AuNbPd in Pnma by DFT-r2SCAN => density of states at the Fermi level 0.51 per eV per atom
Mg5Pd3 in I4/mcm by DFT-r2SCAN => density of states at the Fermi level 0.37 per eV per atom
Heusler Au2InU by DFT-r2SCAN => density of states at the Fermi level 0.58 per eV per atom
Nb in P63/mmc by DFT-r2SCAN => density of states at the Fermi level 0.65 per eV per atom
Co5GaSc6 in Immm by DFT-r2SCAN => density of states at the Fermi level 0.45 per eV per atom
Ag6ScZr in C2/m by DFT-r2SCAN => density of states at the Fermi level 0.47 per eV per atom
Ag9Al2Sr3 in Immm by DFT-r2SCAN => density of states at the Fermi level 0.40 per eV per atom
Fe3Ta2Se8 in Pbam by DFT-r2SCAN => density of states at the Fermi level 0.18 per eV per atom
As2Zr in Pnma by DFT-r2SCAN => density of states at the Fermi level 0.12 per eV per atom
AgAl7Sr2 in P-4m2 by DFT-r2SCAN => density of states at the Fermi level 0.25 per eV per atom
IrRh2S6 in C2/m by DFT-r2SCAN => density of states at the Fermi level 0.25 per eV per atom
BaSr7Nb8O24 in Pm-3m by DFT-r2SCAN => density of states at the Fermi level 0.25 per eV per atom